DFT results

[BEEF-vdW] CaHfK2S4 (P2/m): formation energy per atom = -1.7 eV per atom
[DFT (LDA)] Hf2HgTi (P4/mmm): formation energy per atom = -0.1 eV per atom
[SevenNet-l3i5 (machine-learned potential)] RuCuP (F-43m): formation energy per atom = -0.2 eV per atom
[PET-MAD-S 1.6 (machine-learned potential)] Al2Ga2NbZr (Imm2): formation energy per atom = -0.5 eV per atom
[SevenNet-l3i5 (machine-learned potential)] H4LaY (P4/mmm), 1 + 1 superlattice: formation energy per atom = -0.6 eV per atom
[DFT-HSE06] AlGaMnTi (I4/mmm) (remark: doubtful): formation energy per atom = -0.3 eV per atom
[RPA@r2SCAN] CuPt-ordered Ga2PAs (R3m): formation energy per atom = -0.5 eV per atom
[rev-vdW-DF2] N6ScY5 (C2/m) (remark: doubtful: it includes the strain energy of another functional's geometry): formation energy per atom = -2.0 eV per atom
[DFT-PBEsol] FeMn2V3 (P4/mmm): formation energy per atom = -0.3 eV per atom
[DFT-HSE06] CdHgSeTe3Zn2 (Cm): formation energy per atom = -0.5 eV per atom
[DFT-r2SCAN] MgPtO3 (R3c): formation energy per atom = -1.6 eV per atom
[DFT-PBEsol] HfS2 (Pbca): formation energy per atom = -1.5 eV per atom
[DFT (LDA)] Al3Co2Nb3 (P-62m) (remark: doubtful: it includes the strain energy of another functional's geometry): formation energy per atom = -0.3 eV per atom
[DFT-PBEsol] AgZnVS2O2 (C2): formation energy per atom = -1.1 eV per atom
[r2SCAN+rVV10] Ba2Br5ClSr (Cm): formation energy per atom = -2.7 eV per atom
[TPSS] ZrAgCu4 (F-43m) (remark: doubtful: it includes the strain energy of another functional's geometry): formation energy per atom = -0.2 eV per atom